First-principles data

* reaction Sc(Me-amd)Cp2* → ScCp2* + Me-amd* on Al/Sc-terminated Al3Sc(111) precovered with 10.3 Sc per nm², 2.03 nm² cell, Me-amd: N,N'-dimethylacetamidinate: rev-vdW-DF2 (remark: the barrier may be far too high, as the path may not begin at the reactant's lowest pose) Sc-N separation at the saddle point for the dissociating bond 3.03 Å, imaginary frequency of the transition state (magnitude, rigid slab) 104 cm⁻¹, ZPE(TS) − ZPE(reactant state) -0.08 eV